DFT results

We ran r²SCAN on Ra₂ThO₄ in Pbam and found that its electric field gradient (EFG) Vzz at radium nuclei is -30.1 ×10²¹ V/m², its Ra-site field-gradient asymmetry parameter is 0.07, its electric field gradient (EFG) Vzz at thorium nuclei is 54.1 ×10²¹ V/m², its Th-site field-gradient asymmetry parameter is 0.04, its absolute value of the nuclear quadrupole coupling constant of thorium is 4065 MHz and its maximum thorium nuclear quadrupole resonance (NQR) frequency is 1219 MHz.
When Cu₇Ga in Fm3̄m is calculated with r²SCAN, the electric field gradient (EFG) Vzz at gallium nuclei is 0.00 ×10²¹ V/m².
When KYRuH₆ in F4̄3m is calculated with r²SCAN, the electric field gradient (EFG) Vzz at potassium nuclei is 0.00 ×10²¹ V/m², the electric field gradient (EFG) Vzz at yttrium nuclei is 0.00 ×10²¹ V/m², the electric field gradient (EFG) Vzz at ruthenium nuclei is 0.00 ×10²¹ V/m², the electric field gradient (EFG) Vzz at hydrogen nuclei is 0.85 ×10²¹ V/m², the H-site field-gradient asymmetry parameter is 0.06 and the absolute value of the nuclear quadrupole coupling constant of hydrogen is 0.059 MHz.
We ran r²SCAN+rVV10 on Li₃TlPa₂Se₆ in C2/m and found that its electric field gradient (EFG) Vzz at thallium nuclei is 6.32 ×10²¹ V/m² and its Tl-site field-gradient asymmetry parameter is 0.94.
When Hf₄Ir₃Cu in Pmm2 is calculated with r²SCAN, the electric field gradient (EFG) Vzz at copper nuclei is 4.98 ×10²¹ V/m², the Cu-site field-gradient asymmetry parameter is 0.04, the absolute value of the nuclear quadrupole coupling constant of copper is 26.5 MHz and the maximum copper nuclear quadrupole resonance (NQR) frequency is 13.2 MHz.
We ran r²SCAN+rVV10 on ordered Sr₀.₇₅Ca₀.₂₅I₂ in R3̄m and found that its electric field gradient (EFG) Vzz at strontium nuclei is 1.44 ×10²¹ V/m², its Sr-site field-gradient asymmetry parameter is 0.12, its absolute value of the nuclear quadrupole coupling constant of strontium is 10.6 MHz, its maximum strontium nuclear quadrupole resonance (NQR) frequency is 1.77 MHz, its electric field gradient (EFG) Vzz at calcium nuclei is 0.26 ×10²¹ V/m² and its Ca-site field-gradient asymmetry parameter is 0.00.
We ran r²SCAN+rVV10 on C₁₀H₁₃ClN₄O₃ in P1̄ and found that its electric field gradient (EFG) Vzz at chlorine nuclei is 33.9 ×10²¹ V/m², its Cl-site field-gradient asymmetry parameter is 0.04, its absolute value of the nuclear quadrupole coupling constant of chlorine is 66.9 MHz and its maximum chlorine nuclear quadrupole resonance (NQR) frequency is 33.5 MHz.
When Sr₃Pd₂In₉ in Immm is calculated with r²SCAN, the electric field gradient (EFG) Vzz at palladium nuclei is -2.17 ×10²¹ V/m², the Pd-site field-gradient asymmetry parameter is 0.67, the absolute value of the nuclear quadrupole coupling constant of palladium is 34.6 MHz and the maximum palladium nuclear quadrupole resonance (NQR) frequency is 9.67 MHz.
When Hf₄ZnGe in P4/mcc is calculated with r²SCAN, the electric field gradient (EFG) Vzz at hafnium nuclei is -8.90 ×10²¹ V/m², the Hf-site field-gradient asymmetry parameter is 0.96, the absolute value of the nuclear quadrupole coupling constant of hafnium is 725 MHz, the maximum hafnium nuclear quadrupole resonance (NQR) frequency is 140 MHz, the electric field gradient (EFG) Vzz at zinc nuclei is 6.36 ×10²¹ V/m² and the Zn-site field-gradient asymmetry parameter is 0.00.
We ran r²SCAN on HfTi₄Se₈ in R3̄m and found that its electric field gradient (EFG) Vzz at hafnium nuclei is 4.66 ×10²¹ V/m², its Hf-site field-gradient asymmetry parameter is 0.00, its absolute value of the nuclear quadrupole coupling constant of hafnium is 379 MHz and its maximum hafnium nuclear quadrupole resonance (NQR) frequency is 81.3 MHz.
When La₂Rh₃IrGa₄ in P4̄m2 is calculated with r²SCAN, the electric field gradient (EFG) Vzz at lanthanum nuclei is -16.4 ×10²¹ V/m², the La-site field-gradient asymmetry parameter is 0.12, the absolute value of the nuclear quadrupole coupling constant of lanthanum is 81.4 MHz and the maximum lanthanum nuclear quadrupole resonance (NQR) frequency is 17.4 MHz.
When C₄H₈Cl₄O₂Te in Cmcm is calculated with r²SCAN+rVV10, the electric field gradient (EFG) Vzz at tellurium nuclei is 16.4 ×10²¹ V/m² and the Te-site field-gradient asymmetry parameter is 0.73.
When Sr₆N₃Br₂F in P3̄m1 is calculated with r²SCAN, the electric field gradient (EFG) Vzz at bromine nuclei is 7.93 ×10²¹ V/m², the Br-site field-gradient asymmetry parameter is 0.00, the absolute value of the nuclear quadrupole coupling constant of bromine is 59.2 MHz, the maximum bromine nuclear quadrupole resonance (NQR) frequency is 29.6 MHz, the electric field gradient (EFG) Vzz at fluorine nuclei is -1.31 ×10²¹ V/m² and the F-site field-gradient asymmetry parameter is 0.00.
When PdSiTe4 in Cmc21 is calculated with r²SCAN+rVV10, the electric field gradient (EFG) Vzz at palladium nuclei is 3.35 ×10²¹ V/m², the Pd-site field-gradient asymmetry parameter is 0.45, the absolute value of the nuclear quadrupole coupling constant of palladium is 53.4 MHz, the maximum palladium nuclear quadrupole resonance (NQR) frequency is 15.5 MHz, the electric field gradient (EFG) Vzz at silicon nuclei is -4.47 ×10²¹ V/m² and the Si-site field-gradient asymmetry parameter is 0.17.
When Ag₇NbS₆ in P1 is calculated with r²SCAN, the electric field gradient (EFG) Vzz at niobium nuclei is 4.44 ×10²¹ V/m², the Nb-site field-gradient asymmetry parameter is 0.28, the absolute value of the nuclear quadrupole coupling constant of niobium is 34.3 MHz and the maximum niobium nuclear quadrupole resonance (NQR) frequency is 5.69 MHz.
When CsRbPdF₄ in Pmmm is calculated with r²SCAN, the electric field gradient (EFG) Vzz at cesium nuclei is 5.21 ×10²¹ V/m², the Cs-site field-gradient asymmetry parameter is 0.68, the absolute value of the nuclear quadrupole coupling constant of cesium is 0.432 MHz, the maximum cesium nuclear quadrupole resonance (NQR) frequency is 0.088 MHz, the electric field gradient (EFG) Vzz at rubidium nuclei is 2.62 ×10²¹ V/m² and the Rb-site field-gradient asymmetry parameter is 0.89.
We ran r²SCAN on ordered YGa₁.₅Al₀.₅ in Cm and found that its electric field gradient (EFG) Vzz at aluminum nuclei is 1.43 ×10²¹ V/m², its Al-site field-gradient asymmetry parameter is 0.02, its absolute value of the nuclear quadrupole coupling constant of aluminum is 5.07 MHz and its maximum aluminum nuclear quadrupole resonance (NQR) frequency is 1.52 MHz.
We ran r²SCAN on CaCu₂ZnSi in Imm2 and found that its electric field gradient (EFG) Vzz at calcium nuclei is 0.98 ×10²¹ V/m², its Ca-site field-gradient asymmetry parameter is 0.75, its absolute value of the nuclear quadrupole coupling constant of calcium is 0.969 MHz, its maximum calcium nuclear quadrupole resonance (NQR) frequency is 0.195 MHz, its electric field gradient (EFG) Vzz at zinc nuclei is -2.20 ×10²¹ V/m² and its Zn-site field-gradient asymmetry parameter is 0.16.
We ran r²SCAN on TmAlGe in Cmcm and found that its electric field gradient (EFG) Vzz at aluminum nuclei is -2.15 ×10²¹ V/m², its Al-site field-gradient asymmetry parameter is 0.27, its absolute value of the nuclear quadrupole coupling constant of aluminum is 7.62 MHz, its maximum aluminum nuclear quadrupole resonance (NQR) frequency is 2.25 MHz, its electric field gradient (EFG) Vzz at germanium nuclei is 5.97 ×10²¹ V/m² and its Ge-site field-gradient asymmetry parameter is 0.29.
When EuNi2SiP in I4mm is calculated with r²SCAN, the electric field gradient (EFG) Vzz at europium nuclei is -1.84 ×10²¹ V/m², the Eu-site field-gradient asymmetry parameter is 0.17, the absolute value of the nuclear quadrupole coupling constant of europium is 40.1 MHz, the maximum europium nuclear quadrupole resonance (NQR) frequency is 12.0 MHz, the electric field gradient (EFG) Vzz at nickel nuclei is -1.07 ×10²¹ V/m² and the Ni-site field-gradient asymmetry parameter is 0.04.
We ran r²SCAN on Sc2Rh6P in Fm-3m and found that its electric field gradient (EFG) Vzz at scandium nuclei is 0.00 ×10²¹ V/m², its electric field gradient (EFG) Vzz at rhodium nuclei is -1.38 ×10²¹ V/m², its Rh-site field-gradient asymmetry parameter is 0.00 and its electric field gradient (EFG) Vzz at phosphorus nuclei is 0.00 ×10²¹ V/m².
When Pd₄Au₃Bi₂ in C2/m is calculated with r²SCAN, the electric field gradient (EFG) Vzz at bismuth nuclei is 22.5 ×10²¹ V/m², the Bi-site field-gradient asymmetry parameter is 0.01, the absolute value of the nuclear quadrupole coupling constant of bismuth is 230 MHz and the maximum bismuth nuclear quadrupole resonance (NQR) frequency is 38.3 MHz.
We ran r²SCAN+rVV10 on C7H16N2O4S in P-1 and found that its electric field gradient (EFG) Vzz at sulfur nuclei is -2.93 ×10²¹ V/m², its S-site field-gradient asymmetry parameter is 0.38, its absolute value of the nuclear quadrupole coupling constant of sulfur is 4.92 MHz and its maximum sulfur nuclear quadrupole resonance (NQR) frequency is 2.52 MHz.
We ran r²SCAN+rVV10 on BaLaAsO in Pmc2₁ and found that its electric field gradient (EFG) Vzz at oxygen nuclei is -0.65 ×10²¹ V/m², its O-site field-gradient asymmetry parameter is 0.08, its absolute value of the nuclear quadrupole coupling constant of oxygen is 0.402 MHz and its maximum oxygen nuclear quadrupole resonance (NQR) frequency is 0.120 MHz.
When BaPdGe2 in R-3m is calculated with r²SCAN, the electric field gradient (EFG) Vzz at barium nuclei is -1.92 ×10²¹ V/m², the Ba-site field-gradient asymmetry parameter is 0.00, the absolute value of the nuclear quadrupole coupling constant of barium is 10.9 MHz, the maximum barium nuclear quadrupole resonance (NQR) frequency is 5.46 MHz, the electric field gradient (EFG) Vzz at palladium nuclei is 4.75 ×10²¹ V/m² and the Pd-site field-gradient asymmetry parameter is 0.00.
We ran r²SCAN on HfWAl₆ in P4/mmm and found that its electric field gradient (EFG) Vzz at hafnium nuclei is -10.6 ×10²¹ V/m², its Hf-site field-gradient asymmetry parameter is 0.00, its absolute value of the nuclear quadrupole coupling constant of hafnium is 863 MHz, its maximum hafnium nuclear quadrupole resonance (NQR) frequency is 185 MHz, its electric field gradient (EFG) Vzz at tungsten nuclei is -33.4 ×10²¹ V/m² and its W-site field-gradient asymmetry parameter is 0.00.
When Li6BeO4 in P63mc is calculated with r²SCAN, the electric field gradient (EFG) Vzz at beryllium nuclei is -0.046 ×10²¹ V/m², the Be-site field-gradient asymmetry parameter is 0.00, the absolute value of the nuclear quadrupole coupling constant of beryllium is 0.059 MHz and the maximum beryllium nuclear quadrupole resonance (NQR) frequency is 0.029 MHz.
When GdScS₃ in Pnma is calculated with r²SCAN, the electric field gradient (EFG) Vzz at gadolinium nuclei is -13.8 ×10²¹ V/m², the Gd-site field-gradient asymmetry parameter is 0.57, the absolute value of the nuclear quadrupole coupling constant of gadolinium is 422 MHz, the maximum gadolinium nuclear quadrupole resonance (NQR) frequency is 222 MHz, the electric field gradient (EFG) Vzz at scandium nuclei is 1.27 ×10²¹ V/m² and the Sc-site field-gradient asymmetry parameter is 0.94.
We ran r²SCAN on TlRh(CO3)2 in R-3 and found that its electric field gradient (EFG) Vzz at thallium nuclei is -15.1 ×10²¹ V/m², its Tl-site field-gradient asymmetry parameter is 0.00, its electric field gradient (EFG) Vzz at rhodium nuclei is -0.52 ×10²¹ V/m², its Rh-site field-gradient asymmetry parameter is 0.00, its electric field gradient (EFG) Vzz at carbon nuclei is 2.62 ×10²¹ V/m² and its C-site field-gradient asymmetry parameter is 0.00.
We ran r²SCAN+rVV10 on NaGe₃SbTe₅ in R3m and found that its electric field gradient (EFG) Vzz at sodium nuclei is -0.21 ×10²¹ V/m², its Na-site field-gradient asymmetry parameter is 0.00, its absolute value of the nuclear quadrupole coupling constant of sodium is 0.538 MHz, its maximum sodium nuclear quadrupole resonance (NQR) frequency is 0.269 MHz, its electric field gradient (EFG) Vzz at antimony nuclei is 3.26 ×10²¹ V/m² and its Sb-site field-gradient asymmetry parameter is 0.00.
When RbAg2BiBr6 in R3 is calculated with r²SCAN+rVV10, the electric field gradient (EFG) Vzz at rubidium nuclei is 2.30 ×10²¹ V/m², the Rb-site field-gradient asymmetry parameter is 0.00, the absolute value of the nuclear quadrupole coupling constant of rubidium is 7.41 MHz, the maximum rubidium nuclear quadrupole resonance (NQR) frequency is 3.71 MHz, the electric field gradient (EFG) Vzz at bismuth nuclei is -2.42 ×10²¹ V/m² and the Bi-site field-gradient asymmetry parameter is 0.00.
When TlCrO₄F in C2/m is calculated with r²SCAN, the electric field gradient (EFG) Vzz at thallium nuclei is 8.06 ×10²¹ V/m², the Tl-site field-gradient asymmetry parameter is 0.17, the electric field gradient (EFG) Vzz at chromium nuclei is -0.92 ×10²¹ V/m², the Cr-site field-gradient asymmetry parameter is 0.42, the absolute value of the nuclear quadrupole coupling constant of chromium is 3.34 MHz and the maximum chromium nuclear quadrupole resonance (NQR) frequency is 1.72 MHz.